Calculated properties

CaMg5O6 (space group C2/m) was studied in r²SCAN, where its density equals 3.56 g/cm³, its energy above competing phases equals 69 meV/atom and its cohesive energy equals 5.26 eV/atom.
defect chalcopyrite zinc gallium selenide (space group I-4) was studied in r²SCAN, where its density equals 5.10 g/cm³, its energy above competing phases equals -27 meV/atom and its cohesive energy equals 3.23 eV/atom. As measured, it has a density of 5.21 g/cm³ (defect chalcopyrite, structure uncertain).